With LC-ωPBE-D3(BJ)/SMD//B3LYP-D4, we obtain for the aqueous reaction Zn(OH)(H2O)2-OSn(OH)3 + HF (Zn-O scission, cluster model of In, Ga, Zn or Sn oxide, e.g. IGZO, ITO) (1 M etchant, 3 more waters treated explicitly, bond from the metal to the incoming group forms first) (remark: this method missed its lab check; includes the metal's uptake of water; the metal may hold too few waters; forms with a further bridge, which can be much lower, were left out) a relative Gibbs energy of the pre-reactive complex (25 °C, separated reactants as zero) of -94.8 kJ/mol, a Gibbs free energy change at 25 °C from the separated reactants to transition state 1 (Zn-F bond-forming step) of -74.9 kJ/mol, a ΔG(INT) relative to isolated reactants (bond unbroken, new metal-bound group other than H₂O, T = 25 °C) of -106.0 kJ/mol, a Gibbs free energy change ΔG on going from the separated reactants to the second TS (Zn–O scission) at 25 °C of -61.6 kJ/mol and a G(product complex) − G(separated reactants) at 25 °C of -84.3 kJ/mol.
With LC-ωPBE-D3(BJ)/SMD//B3LYP-D4, we obtain for the aqueous cleavage of the In-O bond of In(OH)2(H2O)-OSn(OH)3 (a cluster model of an oxide of In, Ga, Zn or Sn, such as IGZO or ITO) by water (3 further explicit waters, in pure water, hydrolysis) (remark: this method missed its lab check; includes the metal's uptake of water; the metal may hold too few waters; forms with a further bridge, which can be much lower, were left out) a relative Gibbs energy of the pre-reactive complex (25 °C, separated reactants as zero) of -73.8 kJ/mol, a transition-state Gibbs energy with respect to the separated reactants (In–O scission, 25 °C) of -38.1 kJ/mol and a G(product complex) − G(separated reactants) at 25 °C of -43.0 kJ/mol.
With ωB97M-V/C-PCM//B3LYP-D4, we obtain for the aqueous cleavage of the Si-H bond of Si(OSiH3)(SiH3)2-H (a cluster model of silicon's native oxide) by F⁻ (associative attack at 1 molar etchant, with 3 more water molecules included explicitly) (remark: this method missed its lab check) a relative Gibbs energy of the pre-reactive complex (25 °C, separated reactants as zero) of 24.5 kJ/mol, a Gibbs free energy of the intermediate (adduct) relative to the separated reactants at 25 °C of 24.7 kJ/mol, a ΔG(TS2, Si–H cleavage + H transfer) vs. separated reactants at 25 °C of 89.1 kJ/mol and a G(product complex) − G(separated reactants) at 25 °C of -56.1 kJ/mol.
With ωB97M-V/SMD//B3LYP-D4, we obtain for the aqueous cleavage of the Ge-Ge bond of GeF3-GeH3 (a cluster model of germanium) by F⁻ (3 further explicit waters, etchant at 1 mol/L, associative path) (remark: this method missed its lab check) a relative Gibbs energy of the pre-reactive complex (25 °C, separated reactants as zero) of 36.4 kJ/mol, a ΔG for forming the first intermediate, an adduct, from the separate reactants at 25 °C of -9.5 kJ/mol, a ΔG of TS2 vs. separated reactants (Ge–O formation, 25 °C) of 6.4 kJ/mol, a ΔG(IM2) relative to isolated reactants (adduct, T = 25 °C) of 2.1 kJ/mol, a Gibbs energy of the third transition state relative to the separated reactants (Ge-Ge breaks and H transfer, 25 °C) of 135.7 kJ/mol and a G_rel of intermediate 3 (bond cleaved, new substituent on the central atom, 25 °C, zero at isolated reactants) of 127.8 kJ/mol.
With PBE0-D3(BJ)/SMD//B3LYP-D4, we obtain for HF2⁻-mediated cleavage of the Si-O bond of SiH3-OH in water (associative attack at 1 molar etchant, with 3 more water molecules included explicitly) (remark: this method missed its lab check) a relative Gibbs energy of the pre-reactive complex (25 °C, separated reactants as zero) of 15.8 kJ/mol, a Gibbs activation energy ΔG‡ of TS1 measured from the separate reactants (2 H transfers with formation of the Si-F bond, 25 °C) of 57.2 kJ/mol, a ΔG for forming the first intermediate, an adduct, from the separate reactants at 25 °C of 27.7 kJ/mol, a Gibbs free energy of TS2 (2 H transfers) relative to the separated reactants at 25 °C of 33.2 kJ/mol, a ΔG(IM2) relative to isolated reactants (adduct, T = 25 °C) of 15.4 kJ/mol and a G(product complex) − G(separated reactants) at 25 °C of -4.4 kJ/mol.
Calculations on aqueous-phase scission of the silicon–germanium bond in SiH(GeH3)(OH)-GeH3 (a molecular model for SiGe) by the HF2⁻ ion (associative attack at 1 molar etchant, with 3 more water molecules included explicitly) with r²SCAN-D4/SMD//B3LYP-D4 (remark: this method missed its lab check) yield a relative Gibbs energy of the pre-reactive complex (25 °C, separated reactants as zero) of 13.4 kJ/mol, a Gibbs free energy change at 25 °C from the separated reactants to transition state 1 (Si-F bond-forming step) of 42.6 kJ/mol, a ΔG for forming the first intermediate, an adduct, from the separate reactants at 25 °C of 35.1 kJ/mol, a Gibbs free energy change ΔG on going from the separated reactants to the second TS (Si–Ge scission) at 25 °C of 43.3 kJ/mol, a ΔG of the second intermediate vs. separated reactants (bond broken, new group bound to the center, 25 °C) of 39.7 kJ/mol and a free energy of the Si–F bond-forming transition state TS3 relative to the isolated reactants at 25 °C of 44.8 kJ/mol.
Calculations on the wet-etch step in which aqueous F⁻ breaks the Ge-Si bond of the SiGe cluster model GeH2(SiH3)-SiH3 (with 3 extra water molecules treated explicitly, 1 mol L⁻¹ etchant, direct pathway involving no adduct) with ωB97M-V/SMD//B3LYP-D4 (remark: this method missed its lab check) yield a relative Gibbs energy of the pre-reactive complex (25 °C, separated reactants as zero) of 36.4 kJ/mol, a Gibbs energy of the first transition state relative to the separated reactants (Ge-F forms, Ge-O forms and Ge-Si breaks, 25 °C) of 168.5 kJ/mol, a Gibbs energy with respect to the infinitely separated reactants of the intermediate with the bond cleaved and a new group attached to the centre at 25 °C of 163.0 kJ/mol, a ΔG‡(TS2, H transfer) measured from the separated reactants at 25 °C of 165.1 kJ/mol and a G(product complex) − G(separated reactants) at 25 °C of 54.2 kJ/mol.
Calculations on the aqueous cleavage of the Si-O bond of Si(CH3)3-OSi(OH)3 (a cluster model of a silylated oxide or low-k film) by HF (associative attack at 1 molar etchant, with 3 more water molecules included explicitly) with r²SCAN-D4/SMD//B3LYP-D4 (remark: this method missed its lab check) yield a relative Gibbs energy of the pre-reactive complex (25 °C, separated reactants as zero) of 15.1 kJ/mol, a Gibbs free energy of the intermediate (adduct) relative to the separated reactants at 25 °C of 110.3 kJ/mol and a G(product complex) − G(separated reactants) at 25 °C of 11.9 kJ/mol.
Calculations on the Ge–Si bond-breaking reaction of water with GeH2(SiH3)-SiH3 (a cluster mimicking SiGe) promoted by aqueous ethane-1,2-diamine (with 3 extra water molecules treated explicitly, 1 mol L⁻¹ etchant, direct pathway involving no adduct) with ωB97M-V/SMD//B3LYP-D4 (remark: this method missed its lab check) yield a relative Gibbs energy of the pre-reactive complex (25 °C, separated reactants as zero) of 21.4 kJ/mol, a Gibbs energy with respect to the infinitely separated reactants of the intermediate with the bond cleaved and a new group attached to the centre at 25 °C of 130.5 kJ/mol, a ΔG‡(TS2, H transfer) measured from the separated reactants at 25 °C of 139.5 kJ/mol and a G(product complex) − G(separated reactants) at 25 °C of 32.1 kJ/mol.
With r²SCAN-D4/SMD//B3LYP-D4, we obtain for the aqueous reaction Si(NHSiH3)3-NH2 + F⁻ + NH4⁺ (Si–N cleavage, silicon nitride cluster model) (3 additional explicit water molecules, 1 M preassociated etchant, associative pathway) (remark: this method missed its lab check) a relative Gibbs energy of the pre-reactive complex (25 °C, separated reactants as zero) of 23.2 kJ/mol, a Gibbs free energy change at 25 °C from the separated reactants to transition state 1 (Si-F bond-forming step) of 45.6 kJ/mol, a Gibbs free energy of the intermediate (adduct) relative to the separated reactants at 25 °C of -15.3 kJ/mol, a Gibbs free energy change ΔG on going from the separated reactants to the second TS (Si–N scission) at 25 °C of 7.5 kJ/mol and a G(product complex) − G(separated reactants) at 25 °C of -25.7 kJ/mol.
Calculations on the aqueous cleavage of the Sc-O bond of Sc(OH)2(H2O)-OSc(OH)2(H2O) (a cluster model of Sc2O3) by F⁻ (3 further explicit waters, etchant at 1 mol/L, a path on which the metal first binds the new group) with ωB97M-V/C-PCM//B3LYP-D4 (remark: this method missed its lab check; includes the metal's uptake of water; the metal may hold too few waters; forms with a further bridge, which can be much lower, were left out) yield a relative Gibbs energy of the pre-reactive complex (25 °C, separated reactants as zero) of -74.0 kJ/mol, a Gibbs free energy change at 25 °C from the separated reactants to transition state 1 (Sc-F bond-forming step) of -25.7 kJ/mol, a ΔG(INT) relative to isolated reactants (bond unbroken, new metal-bound group other than H₂O, T = 25 °C) of -117.4 kJ/mol, a Gibbs free energy change ΔG on going from the separated reactants to the second TS (Sc–O scission) at 25 °C of -69.0 kJ/mol and a G(product complex) − G(separated reactants) at 25 °C of -63.3 kJ/mol.
Calculations on the Si-O bond-breaking step for hydridosilsesquioxane (cluster model SiH(OH)2-OSiH3) reacting with F⁻ in water (associative attack at 1 molar etchant, with 3 more water molecules included explicitly) with LC-ωPBE-D3(BJ)/SMD//B3LYP-D4 (remark: this method missed its lab check) yield a relative Gibbs energy of the pre-reactive complex (25 °C, separated reactants as zero) of 20.7 kJ/mol, a Gibbs free energy change at 25 °C from the separated reactants to transition state 1 (Si-F bond-forming step) of 44.0 kJ/mol, a Gibbs free energy of the intermediate (adduct) relative to the separated reactants at 25 °C of 31.5 kJ/mol, a Gibbs free energy change ΔG on going from the separated reactants to the second TS (Si–O scission) at 25 °C of 62.9 kJ/mol and a G(product complex) − G(separated reactants) at 25 °C of 41.9 kJ/mol.
With r²SCAN-D4/SMD//B3LYP-D4, we obtain for HF2⁻ attack on Si(SiH3)3–Cl (molecular model of silicon after a halogen etch) in water with rupture of the Si–Cl bond (with 3 extra water molecules treated explicitly, 1 mol L⁻¹ etchant, direct pathway involving no adduct) (remark: this method missed its lab check) a relative Gibbs energy of the pre-reactive complex (25 °C, separated reactants as zero) of 22.4 kJ/mol and a G(product complex) − G(separated reactants) at 25 °C of -21.2 kJ/mol.
Calculations on the aqueous cleavage of the Ti-N bond of Ti(OH)3-NHTi(OH)3 (a cluster model of the oxidised surface of a nitride of Ti) by HF2⁻ (3 further explicit waters, etchant at 1 mol/L, a path on which the metal first binds the new group) with ωB97M-V/SMD//B3LYP-D4 (remark: this method missed its lab check; includes the metal's uptake of water; the metal may hold too few waters; forms with a further bridge, which can be much lower, were left out) yield a relative Gibbs energy of the pre-reactive complex (25 °C, separated reactants as zero) of -1.3 kJ/mol, a Gibbs free energy change at 25 °C from the separated reactants to transition state 1 (Ti-F bond-forming step) of 9.7 kJ/mol, a relative free energy ΔG of IM1 at 25 °C (bond still intact, new ligand other than water at the metal centre, separated reactants taken as zero) of -42.6 kJ/mol, a ΔG of TS2 vs. separated reactants (Ti–F formation, 25 °C) of -31.6 kJ/mol, a Gibbs free energy change at 25 °C from the separated reactants to the second intermediate, with the bond intact and a new non-water ligand on the metal center of -84.7 kJ/mol and a ΔG(separated reactants → Ti-N cleavage TS3) at 25 °C of -46.3 kJ/mol.
Calculations on the aqueous cleavage of the Ge-O bond of Ge(OH)2F-OGe(OH)3 (a cluster model of GeO2) by H2O2 (keeping its O-O bond) (3 further explicit waters, etchant at 1 mol/L, associative path) with PBE0-D3(BJ)/SMD//B3LYP-D4 (remark: this method missed its lab check) yield a relative Gibbs energy of the pre-reactive complex (25 °C, separated reactants as zero) of 6.4 kJ/mol, a Gibbs free energy difference ΔG at 25 °C of transition state 1 (Ge-O formation accompanied by H transfer) with respect to the sum of the isolated reactants of 25.3 kJ/mol, a ΔG for forming the first intermediate, an adduct, from the separate reactants at 25 °C of 21.1 kJ/mol, a ΔG‡(TS2, H transfer) measured from the separated reactants at 25 °C of 29.7 kJ/mol, a ΔG(IM2) relative to isolated reactants (adduct, T = 25 °C) of 32.8 kJ/mol and a ΔG(separated reactants → Ge-O cleavage TS3) at 25 °C of 39.9 kJ/mol.
Calculations on the Si(OSiH3)2(CH3)-OSiH3 + H2O reaction (aqueous, NH3-assisted, Si-O cleavage, low-k OSG cluster model) (associative attack at 1 molar etchant, with 3 more water molecules included explicitly) with ωB97M-V/SMD//B3LYP-D4 (remark: this method missed its lab check) yield a relative Gibbs energy of the pre-reactive complex (25 °C, separated reactants as zero) of 33.4 kJ/mol, a Gibbs free energy difference ΔG at 25 °C of transition state 1 (Si-O formation accompanied by H transfer) with respect to the sum of the isolated reactants of 68.6 kJ/mol, a Gibbs free energy of the intermediate (adduct) relative to the separated reactants at 25 °C of 55.8 kJ/mol, a Gibbs free energy change ΔG on going from the separated reactants to the second TS (Si–O scission) at 25 °C of 75.0 kJ/mol and a G(product complex) − G(separated reactants) at 25 °C of 29.9 kJ/mol.